r²SCAN+rVV10 run on Sb2Te2S in Pnma, no. 62 finished: modulus of elasticity in shear = 15 GPa, Young's modulus = 39 GPa